Simulation summary

Formula & Symmetry & Case & Theory & Remark & Result & measured \\
\hline
GdTi$_7$C$_8$ & P4/mmm, No. 123 & long dopant–dopant distance & HSEsol & - & mean density of states in a window of roughly ±0.4 eV centred on E$_F$ 0.158 states/eV per atom; spin polarization near the Fermi level -1.22 %; M$_{tot}$ per cell 14 μ_B; max. atomic spin moment m$_s$ 6.864 μ_B & - \\
KBaSb(11$\bar{2}$0) & P6$_3$/mmc, No. 194 & 11.9 Å thick layer & MS2 & - & E$_{vac}$ − E$_{VBM}$ 2.62 eV & - \\
AgInSn(1 1 0) & F$\bar{4}$3m, No. 216 & 7.0 Å thick layer & GGA-PBEsol & - & mean density of states in a window of roughly ±0.2 eV centred on E$_F$ 0.638 states/eV per atom & - \\
Ti$_4$N & Cmmm, No. 65 & oxygen substitutional on nitrogen, substituted fraction x = 1/6 & HSE & - & mean density of states in a window of roughly ±0.4 eV centred on E$_F$ 0.389 states/eV per atom & - \\
BaIrGeO$_6$(11$\bar{2}$0) & P312, No. 149 & 10.2 Å thick layer & r²SCAN & not the ground state & mean nearest-neighbour distance 1.924 Å; vertical distance between the film's topmost and bottommost nuclei 10.29 Å; minimum interatomic distance 1.695 Å & - \\
Zn$_2$HfO$_4$(0 1 0) & Pbam, No. 55 & 9.6 Å thick layer & r2SCAN+rVV10 & - & E$_{vac}$ − E$_{VBM}$ 6.15 eV & - \\
BaRh$_2$Si$_9$ & P$\bar{1}$, No. 2 & - & MGGAC & - & calculated largest energy gap near the Fermi level 0.200 eV; calculated gap between the highest occupied and lowest unoccupied levels 0.200 eV & - \\
Mn$_6$CN$_2$ & P$\bar{3}$1m, No. 162 & - & PBEsol+DMFT & - & max. long-lived d moment (PM state) 2.244 μ_B; largest equal-time local magnetic moment of any d shell 2.844 μ_B & - \\
Ba$_2$SrY$_3$Ag$_3$In$_3$ & Imm2, No. 44 & - & r²SCAN & - & mean density of states in a window of roughly ±0.4 eV centred on E$_F$ 0.634 states/eV per atom & - \\
VB (vanadium monoboride) & Pnma, No. 62 & (0 0 1) face, 8.5 Å thick layer & r²SCAN & - & mean nearest-neighbour distance 1.971 Å; vertical distance between the film's topmost and bottommost nuclei 7.341 Å; minimum interatomic distance 1.708 Å & - \\
chalcopyrite silver aluminum ditelluride & - & cadmium substitutional on aluminum, substituted fraction x = 1/8 & HSE & - & calculated largest energy gap near the Fermi level 1.975 eV; calculated gap between the highest occupied and lowest unoccupied levels 0.000 eV & undoped AgAlTe2 (chalcopyrite, I-42d): band gap = 2.2 eV \\
Sr$_2$Sc$_2$Ag$_2$TeSe$_5$ & Cm, No. 8 & - & r2SCAN+rVV10 & doubtful: it includes the strain energy of another functional's geometry & formation energy -1.55 eV/atom & - \\
Nb5Mo4Fe & P4/mmm & (110) surface, 9.0 Å film & GGA-PBEsol & - & net magnetization 0.08 μB/atom & - \\
RhCo$_2$(0 0 1) & P4/nmm, No. 129 & 10.4 Å thick layer & DFT-LDA & - & work function 5.27 eV & - \\
Li$_3$PSO$_3$ & Cm, No. 8 & - & GGA-PBEsol & doubtful & m$_h$* (harmonic average over directions) 2.084 mₑ & - \\
Sr$_2$TiRuO$_6$ & Fm$\bar{3}$m, No. 225 & barium substitutional on strontium, substituted fraction x = 1/8 & GGA-PBEsol & - & energy of substitution 0.12 eV & - \\
HgB$_4$O$_7$ (mercury tetraborate) & Pmn2$_1$, No. 31 & silicon substitutional on boron (site 2 of 2), substituted fraction x = 1/16 & GGA-PBEsol & - & energy of substitution 0.19 eV & - \\
SrLa2Ag2Al7 & C2/m & Pb substituting for Ag, 1 in 6 & r²SCAN & - & mean density of states in a window of roughly ±0.4 eV centred on E$_F$ 0.349 states/eV per atom & - \\
WTi2VC4 & C2/m & (010) surface, 4.5 Å film & GGA-PBEsol & - & mean density of states in a window of roughly ±0.2 eV centred on E$_F$ 0.538 states/eV per atom & - \\
Cd4Zn4S5Te3 & P3m1 & neutral Zn vacancy (next to 4 Te), 48-atom cell, from the pure elements & GGA-PBEsol & - & E$_{form}$ 1.42 eV & - \\
NiAl & I41/amd & Ga substituting for Al, 1 in 18 & GGA-PBEsol & - & energy of substitution 0.35 eV & - \\
MgZn$_3$Se$_3$Te & P3m1, No. 156 & neutral magnesium self-interstitial, 32-atom host supercell, chemical potentials taken from the elemental phases & mBEEF & doubtful: it includes the strain energy of another functional's geometry & E$_{form}$ 0.94 eV & - \\
ZrTa$_2$Pt$_2$Se$_{10}$ & P3m1, No. 156 & antimony substitutional on platinum (site 2 of 2), substituted fraction x = 1/6 & HSE06+D3(BJ) & - & mean density of states in a window of roughly ±0.4 eV centred on E$_F$ 0.284 states/eV per atom & - \\
MgZnO$_2$ & P2/m, No. 10 & neutral fluorine interstitial, 32-atom host supercell, chemical potentials taken from the elemental phases & GGA-PBEsol & - & E$_{form}$ 2.30 eV & - \\
delafossite YCuO$_2$ & R$\bar{3}$m, No. 166 & tungsten substitutional on copper, substituted fraction x = 1/13 & GGA-PBEsol & - & M$_{tot}$ per cell 1 μ_B; max. atomic spin moment m$_s$ 0.257 μ_B & - \\
Ti$_5$Ge$_3$ & P6$_3$/mcm, No. 193 & - & SOGGA & - & mean density of states in a window of roughly ±0.4 eV centred on E$_F$ 0.762 states/eV per atom & - \\
Sr$_2$AgCu$_3$Sb$_4$ & C222, No. 21 & barium substitutional on strontium, substituted fraction x = 1/6 & BEEF-vdW & doubtful: it includes the strain energy of another functional's geometry & energy of substitution -0.27 eV & - \\
ε-Fe$_5$Al$_8$ & - & nickel substitutional on iron (12-fold site), substituted fraction x = 1/10 & HSE & - & mean density of states in a window of roughly ±0.4 eV centred on E$_F$ 0.319 states/eV per atom; spin polarization near the Fermi level -18.34 %; M$_{tot}$ per cell 18.33 μ_B; max. atomic spin moment m$_s$ 2.736 μ_B & - \\
atokite (Pd$_3$Sn) & - & bismuth substitutional on palladium, substituted fraction x = 1/24 & AM05 & doubtful: it includes the strain energy of another functional's geometry & energy of substitution 1.90 eV & - \\
MnNiSn(11$\bar{2}$0) & P6$_3$/mmc, No. 194 & 4.3 Å thick layer & r2SCAN+rVV10 & - & mean density of states in a window of roughly ±0.2 eV centred on E$_F$ 0.684 states/eV per atom; spin polarization near the Fermi level -28.13 %; max. atomic spin moment m$_s$ 4.077 μ_B & - \\
Pt$_3$GeBi$_5$ & - & thin (10$\bar{1}$0)-oriented layer, approximately 11 Å thick, indexed in the ordered unit cell, with Sn on the outermost Bi sites & HSE & - & work function 4.21 eV & - \\
HfPd$_6$Al & P4/mmm, No. 123 & scandium substitutional on hafnium, substituted fraction x = 1/4 & r2SCAN+D3(BJ)-ATM & - & energy of substitution 0.14 eV & - \\